Simulation summary

r²SCAN gives YZn2Sn (space group P4/mmm) an electron occupation of the 4d subshell per yttrium atom of 2.8, a mean energy of the filled yttrium 4d states measured from the Fermi level of -2.24 eV, an electron occupation of the 3d subshell per zinc atom of 10, a mean energy of the filled zinc 3d states measured from the Fermi level of -7.43 eV, an electron occupation of the 5s subshell per tin atom of 1.5 and a mean energy of the filled tin 5s states measured from the Fermi level of -7.69 eV.